DFT results

compound; symmetry; system; theory; remark; result; lab value
Cs3AgF6; P-1; at 4 GPa; PBEsol; "doubtful: the cells may be in different spin or electronic states, so their differences needn't come from the stated change; without LO-TO splitting"; highest-frequency Γ mode without LO–TO splitting 582 cm-1; -
Rb₃BAs₂; C2/c, No. 15; pressurized to 1.5 GPa; r²SCAN; -; lowest zone-centre optic mode frequency (negative when imaginary) 47.12 cm-1; -
Sc2PdSi2; P4/mbm; -; PET-OMAD-S (machine-learned potential); -; K_0 114 GPa; -
MnBeGeSiAs4; I-4; -; rSCAN; -; "density of states within about 0.2 eV of the Fermi energy 0.012 states/eV per atom; highest spin moment of any atom 4.216 μB"; -
Mg₄Zn₃O₇; I4/mmm, No. 139; -; PBEsol; -; θ_D from elastic constants 688.3 K; -
AgAlSiO₄; I4̄, No. 82; -; SCAN; doubtful; harmonic mean of the directional hole effective masses 4.671 m_0; -
SrCa3Cu2; P4mm; -; OFR2; -; ΔH_f 0.03 eV atom⁻¹; -
YZrAl₆; P6̄m2, No. 187; -; MGGAC; -; density of states within about 0.2 eV of the Fermi energy 0.187 states/eV per atom; -
RbAgH2I4; I222; -; HISS; -; lowest zone-centre optic mode frequency (negative when imaginary) -362.7 cm-1; -
YTlSnI6; P312; -; HSE06; -; ΔH_f -1.15 eV atom⁻¹; -
SrN₆; Fddd, No. 70; -; B3LYP+SOC; -; calculated bandgap energy 5.30 eV; -
CsAuZnTe2; Cmme; -; PBEsol; -; "harmonic mean of the directional hole effective masses 0.489 m_0; Voigt–Reuss–Hill shear modulus 4.97 GPa; Young's modulus E in the Hill approximation 13.72 GPa; maximum zone-centre vibrational frequency of the computational cell 193.7 cm-1; Poisson's ratio (Hill) 0.380; speed of sound (longitudinal, polycrystalline) 1.991 km/s"; -
Zn₅S₂Se₂Te; R3m, No. 160; +3% (101̄0) biaxial strain; SG4; -; "energy relative to the unstrained structure 13.20 meV/atom; direction-averaged in-plane stress σ_ip (positive for tension) 3.202 GPa"; -
tetragonal YSi₂; -; +0.5% (001) biaxial strain; PET-OMat-S (machine-learned potential); without LO-TO splitting; highest-frequency Γ mode without LO–TO splitting 391 cm-1; -
AgPt3; Pmmm; -; r²SCAN; -; "density of states within about 0.2 eV of the Fermi energy 1.186 states/eV per atom; Fermi velocity averaged over the Fermi surface 3.147 10⁵ m/s; Voigt–Reuss–Hill shear modulus 50.71 GPa; Young's modulus E in the Hill approximation 141.2 GPa; Poisson's ratio (Hill) 0.392; speed of sound (longitudinal, polycrystalline) 3.944 km/s"; -
CuAu-ordered InGaSb₂; -; -; HSE06; -; calculated E_g (direct) 0.324 eV; Ga0.5In0.5Sb (alloy, F-43m): band gap 0.34 eV
Sb₂B₃P₄As; R3m, No. 160; -; r²SCAN; without LO-TO splitting; highest-frequency Γ mode without LO–TO splitting 737 cm-1; -
Mg₅TiAl₂; C222, No. 21; -; LDA; -; magnetic moment 0.05 μB/atom; -
CaTlO6I; P312; -; PBEsol; -; "stiffness matrix element C33 93.59 GPa; stiffness matrix element C44 33.31 GPa; Poisson's ratio (Hill) 0.315; speed of sound (longitudinal, polycrystalline) 4.734 km/s; polycrystalline transverse sound velocity 2.460 km/s; θ_D from elastic constants 339.3 K"; -
Hf₃In; Pm3̄n, No. 223; -; LDA; -; atomic volume 20.3 Å^3/atom; -
LaNbO4; I41/a; -0.8% biaxial strain in the (001) plane; r²SCAN; -; "lowest zone-centre optic mode frequency (negative when imaginary) 81.54 cm-1; mean clamped-ion dielectric constant 4.338; polarization-averaged long-wavelength refractive index 2.083; birefringence Δn (n_e − n_o) -0.044"; unstrained LaNbO4 (fergusonite, C2/c): refractive index 2.187 (single crystal, greatest principal value)
LaRu₂RhB₂; Cmmm, No. 65; -; PET-OMat-S (machine-learned potential); -; ΔH_f -0.51 eV atom⁻¹; -
Ca₂CoNiN₂; Pmmm, No. 47; -; HSE06; -; density of states within about 0.4 eV of the Fermi energy 0.329 states/eV per atom; -
LaNiZnGe2; I-4m2; -; SevenNet-l3i5 (machine-learned potential); -; ΔH_f -0.61 eV atom⁻¹; -